Computed values

Compound, Symmetry, Case, Theory, Remark, Result
PtNiSi2(100) surface, No. 31, 8.8-Å-thick slab, WC, -, N(E) within ~0.2 eV of E_F 0.449 states/eV per atom
HfZrC2(010) surface, No. 59, 4.6-Å-thick slab, DFT (PBE), -, N(E) within ~0.2 eV of E_F 0.115 states/eV per atom
D03-ordered triiron aluminide(110) surface, -, 8.1-Å-thick slab, r2SCAN meta-GGA, -, N(E) within ~0.2 eV of E_F 0.779 states/eV per atom; spin polarization P close to the Fermi level -53.87 %; largest on-site spin moment 2.835 Bohr magnetons
CoCuTe4(001) surface, No. 14, 6.3-Å-thick slab, DFT (PBEsol), -, N(E) within ~0.2 eV of E_F 0.603 states/eV per atom
Pt2GaSb(100) surface, No. 31, 5.7-Å-thick slab, DFT (PBEsol), -, N(E) within ~0.2 eV of E_F 0.564 states/eV per atom
Ga2AuBi3(11-20) surface, No. 191, 5.4-Å-thick slab, DFT (PBEsol), doubtful, N(E) within ~0.2 eV of E_F 0.594 states/eV per atom
Ta3Ge4Si2(001) surface, No. 21, 20.0-Å-thick slab, DFT (PBE), -, N(E) within ~0.2 eV of E_F 0.553 states/eV per atom
boron phosphide, -, "film with its surfaces parallel to the (10-10) planes, ≈8 Å thick, B → Ga substitution at the outermost B sites", DFT (PBEsol), -, N(E) within ~0.2 eV of E_F 0.344 states/eV per atom
FeCoB2(010) surface, No. 38, 8.6-Å-thick slab, DFT (PBE), -, N(E) within ~0.2 eV of E_F 0.813 states/eV per atom; spin polarization P close to the Fermi level -54.13 %; largest on-site spin moment 2.091 Bohr magnetons
TaVN2(11-20) surface, No. 187, 4.3-Å-thick slab, DFT (PBE), -, N(E) within ~0.2 eV of E_F 1.028 states/eV per atom
C40 vanadium disilicide, No. 180, -, DFT (PBEsol), -, N(E) within ~0.2 eV of E_F 0.584 states/eV per atom
hcp Cu, P63/mmc, -, DFT (PBE), -, N(E) within ~0.2 eV of E_F 0.313 states/eV per atom; average band velocity magnitude at E_F 9.932 10⁵ m/s
ThCu2, -, "(10-11) film, about 10 Å thick, with Al for the outermost Cu", r²SCAN+SOC, -, N(E) within ~0.2 eV of E_F 0.630 states/eV per atom
rhodium, -, "film with its surfaces parallel to the (111) planes, ≈11 Å thick, Rh → Au substitution at the outermost Rh sites", SCAN, -, N(E) within ~0.2 eV of E_F 1.031 states/eV per atom
fluorite-type cobalt disilicide(111) surface, No. 225, 12.2-Å-thick slab, DFT-LDA, -, N(E) within ~0.2 eV of E_F 0.513 states/eV per atom